{"formula": "Ba2NbMoO6", "sg": "Fm-3m", "case": "Ga substituting for Mo, 1 in 4", "xc": "DFT-PBEsol", "N(E) within ~0.4 eV of EF [states/eV per atom]": 0.266, "spin polarization P close to the Fermi level [%]": 12.03, "total spin magnetic moment of the cell [μ_B]": 4.948, "max. atomic spin moment ms [μ_B]": 0.828}
{"formula": "intermetallic Co7Ni2", "sg": "P-31m", "case": "point defect Ni_{Co}^0 (next to 6 Co and 6 Ni), cell size N_atoms = 27", "xc": "DFT-r2SCAN", "average outward movement of the atoms coordinating the defect site [Å]": 0.006, "maximum host-atom displacement [Å]": 0.007}
{"formula": "intermetallic LaTi2Ga4", "sg": "I4/mmm", "case": "(101) face, film 12.7 angstroms in thickness", "xc": "DFT-HSE06", "E_vac − EF [eV]": 4.35}
{"formula": "Sc3AlO", "sg": "Pm-3m", "case": "Ga substituting for Al, 1 in 8", "xc": "HISS", "N(E) within ~0.4 eV of EF [states/eV per atom]": 0.574}
{"formula": "hafnium zirconium sulfide HfZr2S6", "sg": "R-3", "case": "2D slab, 2L", "xc": "rVV10", "theoretical bandgap energy [eV]": 1.17}
{"formula": "Sc2Ga3AlN6", "sg": "C2/m", "case": "(100) surface, 9.1 Å film", "xc": "HISS+SOC", "remark": "doubtful: it includes the strain energy of another functional's geometry", "γ_surf [J m⁻²]": 2.36}
{"formula": "Ta4MoCr", "sg": "P4/mmm", "case": "(110) surface, 8.9 Å film", "xc": "DFT-PBEsol", "N(E) within ~0.2 eV of EF [states/eV per atom]": 0.953}
{"formula": "AsCa2PSn2", "case": "(110) slab, ~12 Å thick, outermost Ca replaced by Y", "xc": "DFT (LDA)", "remark": "doubtful", "N(E) within ~0.2 eV of EF [states/eV per atom]": 0.238}
{"formula": "Ag2GeS4Sb", "sg": "Pmn2_1", "case": "(010) face, film 12.0 angstroms in thickness", "xc": "DFT-HSE06", "theoretical bandgap energy [eV]": 0.00}
{"formula": "C3N3Nb2Zr4", "sg": "C2/m", "case": "point defect C_{N}^0 (site 1 of 2), vs. pure elements, 36 atoms/cell", "xc": "r2SCAN+rVV10", "remark": "doubtful: it includes the strain energy of another functional's geometry", "formation energy [eV]": 1.91}
{"formula": "hafnium tin antimonide Hf5SnSb2", "sg": "C2/c", "xc": "r2SCAN+D3(BJ)-ATM", "N(E) within ~0.4 eV of EF [states/eV per atom]": 0.649}
{"formula": "intermetallic ScZrGa4", "sg": "Imm2", "xc": "HSE12", "theoretical bandgap energy [eV]": 0.00}
{"formula": "SrCu4Sn2", "sg": "I4/mcm", "xc": "r2SCAN+SOC", "N(E) within ~0.4 eV of EF [states/eV per atom]": 0.277}
{"formula": "intermetallic La6NiSn2", "sg": "P31m", "case": "point defect Vac_{Sn}^0, vs. pure elements, 27 atoms/cell", "xc": "DFT-PBEsol", "formation energy [eV]": 2.84}
{"formula": "K2NaScF6", "case": "(100) film, about 12 Å thick, with H for the outermost F", "xc": "DFT-r2SCAN", "electron affinity χ [eV]": 1.63}
{"formula": "intermetallic HfMoGa6", "sg": "P4/mmm", "case": "point defect Ti_{Hf}, 1-in-4 replacement", "xc": "DFT-r2SCAN", "N(E) within ~0.4 eV of EF [states/eV per atom]": 0.370}
{"formula": "intermetallic Ti4CuBi2", "sg": "I4/mcm", "case": "(101) face, film 4.4 angstroms in thickness", "xc": "DFT-HSE06", "N(E) within ~0.2 eV of EF [states/eV per atom]": 0.708}
{"formula": "Ag3NO3Se", "sg": "R3c", "case": "point defect P_{Se}, 1-in-4 replacement", "xc": "r2SCAN+rVV10", "remark": "doubtful: it includes the strain energy of another functional's geometry", "substitution energy [eV]": -5.31}
{"formula": "intermetallic La2RhSn4", "sg": "Amm2", "case": "(010) face, film 4.6 angstroms in thickness", "xc": "DFT-HSE06", "theoretical bandgap energy [eV]": 0.00}
{"formula": "calcium lanthanum iron oxide CaLaFe2O6", "sg": "Pmn2_1", "case": "point defect Sc_{La}, 1-in-4 replacement", "xc": "DFT-HSE06", "remark": "doubtful: the cell isn't fully relaxed", "substitution energy [eV]": 1.02}
{"formula": "intermetallic V5GaAl2", "sg": "I4/mmm", "xc": "DFT-r2SCAN", "lattice parameter along the a axis [Å]": 3.676, "lattice parameter c [Å]": 16.32, "mass density [g cm⁻³]": 5.698, "mean nearest-neighbor separation [Å]": 2.599, "min. internuclear distance [Å]": 2.599}
{"formula": "CaClNSr", "sg": "R3m", "xc": "DFT-PBEsol", "elastic stiffness coefficient c33 [GPa]": 103.4, "elastic stiffness coefficient c44 [GPa]": 32.16, "Poisson's ratio (Hill)": 0.245, "aggregate compressional wave velocity VP [km s⁻¹]": 5.404, "polycrystalline shear wave velocity [km s⁻¹]": 3.141, "elastic Debye temperature θD [K]": 380.1}
{"formula": "Nb4AsP3", "sg": "Pm", "case": "Pb substituting for As (site 2 of 2), 1 in 4", "xc": "DFT-HSE06", "remark": "doubtful: it includes the strain energy of another functional's geometry", "substitution energy [eV]": 3.88}
{"formula": "Na4NiO6Te", "sg": "P-1", "case": "point defect Vac_{Ni}^0, vs. pure elements, 48 atoms/cell", "xc": "DFT-PBEsol", "remark": "doubtful", "formation energy [eV]": 1.74}